Formula & Space group & System & Method & Surface energy [J/m2] \\
\hline
monoclinic silicon diphosphate(100) surface & P2$_{1}$/c, no. 14 & 2 O termination above O and O & DFT (r2SCAN) & 0.95 \\
Hg2Cd2ZnSe5 & I-4m2 & (1110) surface, ending in Hg2Cd2ZnSe5 over Hg2Cd2ZnSe5 & r2SCAN+rVV10 & 0.41 \\
Ru1 Sc2 Zn2(101) surface & I4/mmm, no. 139 & Sc termination above Zn & DFT (r2SCAN) & 1.84 \\
Ga1 La1 Pd1(100) surface & Pnma, no. 62 & La termination above Ga & DFT (r2SCAN) & 1.11 \\
O2 Ti3(10$\bar{1}$0) surface & R$\bar{3}$c, no. 167 & O2 Ti3 termination above O2 Ti3 & DFT (r2SCAN) & 2.05 \\
ordered Hg$_{0.2}$Cd$_{0.8}$Se(11$\bar{2}$0) surface & R3m, no. 160 & HgCd$_{4}$Se$_{5}$ termination above HgCd$_{4}$Se$_{5}$ & r2SCAN+rVV10 & 0.44 \\
rock-salt YAs & Fm-3m & (110) surface, ending in half a plane of YAs over YAs & DFT (r2SCAN) & 1.15 \\
Ni1 O3 V1(010) surface & P$\bar{1}$, no. 2 & O termination above Ni & r2SCAN+U & 1.30 \\
C1 Ca1 Ge1 Ru2(001) surface & Cmcm, no. 63 & a half layer of CaGe termination above Ru & DFT (r2SCAN) & 1.64 \\
Ca1 Co2 Ge2(103) surface & I4/mmm, no. 139 & Co termination above Ge & DFT (r2SCAN) & 1.16 \\
ordered W$_{0.25}$Mo$_{0.75}$(111) surface & Fm$\bar{3}$m, no. 225 & a half layer of Mo termination above Mo and W & DFT (r2SCAN) & 3.42 \\
monoclinic gadolinium(III) oxide(100) surface & - & a half layer of O termination above GdO & DFT (r2SCAN) & 1.18 \\
C2 Mo1 U1(102) surface & Pnma, no. 62 & U termination above C, U and MoC$_{2}$ & DFT (r2SCAN) & 2.40 \\
La2 S5 Sn1(100) surface & Pbam, no. 55 & S termination above S and La & DFT (r2SCAN) & 0.45 \\
I3 La3 Pb1(110) surface & I4$_{1}$32, no. 214 & a half layer of La2I4 termination above I3 La3 Pb1 & r2SCAN+rVV10 & 0.51 \\
Cs1 F6 Fe3 O6 Se2(11$\bar{2}$2) surface & P$\bar{3}$m1, no. 164 & O termination above a half layer of F, O, a half layer of Se, Fe, a half layer of F, F, O, O, CsFe and O & r2SCAN+U & 0.64 \\
Ba2InSbSe5 & Cmc21 & (010) surface, ending in Se over Se & r2SCAN+rVV10 & 0.58 \\
PrAsSe & P4/nmm & (100) surface, ending in half a plane of PrAsSe over PrAsSe & DFT (r2SCAN) & 0.88 \\
P1 Ru1 Ta1(210) surface & Pnma, no. 62 & P termination above Ta & DFT (r2SCAN) & 2.13 \\
Mg1 N2 Sr2(010) surface & Ibam, no. 72 & Sr termination above N & DFT (r2SCAN) & 0.92 \\
chalcopyrite ZnGeSb$_{2}$(110) surface & - & ZnGeSb$_{2}$ termination above ZnGeSb$_{2}$ & r2SCAN+rVV10 & 0.71 \\
TaGa3 & I4/mmm & (112) surface, ending in TaGa3 over TaGa3 & DFT (r2SCAN) & 1.24 \\
Al1 Ba2 O6 Sb1(100) surface & Fm$\bar{3}$m, no. 225 & a half layer of Ba$_{2}$O$_{2}$ termination above AlSbO$_{4}$ & DFT (r2SCAN) & 1.29 \\
Al8 Co1 Sc2(113) surface & P4/mmm, no. 123 & 2 Al termination above ScAl & DFT (r2SCAN) & 1.56 \\
Al4 Co1 Ge2 Sc2(101) surface & I4/mmm, no. 139 & Al termination above Ge & DFT (r2SCAN) & 1.54 \\
B1 Ir1 Li1(011) surface & Fddd, no. 70 & a half layer of Li termination above Ir & DFT (r2SCAN) & 1.69 \\
ordered Ba$_{0.75}$Sr$_{0.25}$O(130) surface & Cmmm, no. 65 & a half layer of BaSr termination above O & DFT (r2SCAN) & 0.73 \\
Au2InSn & Pmmn & (011) surface, ending in In over 2 Au & DFT (r2SCAN) & 0.80 \\
N3 Zr4(100) surface & I4/mmm, no. 139 & N3 Zr4 termination above N3 Zr4 & DFT (r2SCAN) & 1.59 \\
B4 Ba5 F2 O10(001) surface & C2/c, no. 15 & 2 O termination above B and O & DFT (r2SCAN) & 0.70 \\
Ag1 Ba8 Bi5(100) surface & I$\bar{4}$, no. 82 & a half layer of AgBi termination above 2 Ba & r2SCAN+rVV10 & 0.61 \\
Fe5 Ge1(0001) surface & P$\bar{3}$m1, no. 164 & a half layer of Ge termination above Fe & DFT (r2SCAN) & 1.95 \\